Computed values

Formula & Case & Method & Remark & Result \\
\hline
HCOOH* → HCOO* + H* on Ru(0001) already carrying 5.9 × 10¹⁴ CO/cm² & slab area 1.02 × 10⁻¹⁴ cm² per cell & RPBE//rev-vdW-DF2 & - & Ea of the reverse step, with the products adsorbed apart as the reference 1.09 eV; change in apparent activation energy relative to the clean surface, both measured from the gas phase 0.31 eV \\
the reaction CH3CH2I* → C2H5* + I* on Rh(111) precovered with 2.5 Me-amd per nm² & 1.57 nm² cell, Me-amd: N,N'-dimethylacetamidinate & RPBE//rev-vdW-DF2 & - & Ea of the reverse step, with the products adsorbed apart as the reference 2.04 eV \\
H2(ads) → 2 H(ads) on Cp-covered Ir(211) (2.2 Cp nm⁻²) & slab area 1.82 × 10⁻¹⁴ cm² per cell & RPBE//rev-vdW-DF2 & the saddle is mainly another motion than the bond's breaking & Ea of the reverse step, with the products adsorbed apart as the reference 1.11 eV \\
the reaction SiH3CH3* → SiH2CH3* + H* on Ni/Si-terminated NiSi(111) precovered with 8.6 CO per nm² & 1.16 nm² cell & r2SCAN+rVV10//rev-vdW-DF2 & the same calculation in rev-vdW-DF2 missed its lab check on clean surfaces' barriers; the surface itself rearranges; the layer rearranges into a higher form than its reference, and a lower one may exist & Ea of the reverse step, with the products adsorbed apart as the reference 1.11 eV \\
Si3H8* ⟶ SiH3SiH2* + SiH3* on Co/Si-terminated CoSi(100) with an iPr-amd areal density of 1.3 per nm² & 1.56 nm² cell, iPr-amd: N,N'-diisopropylacetamidinate & RPBE//rev-vdW-DF2 & - & Ea of the reverse step, with the products adsorbed apart as the reference 1.36 eV; TS energy vs. gas-phase reactant -0.63 eV \\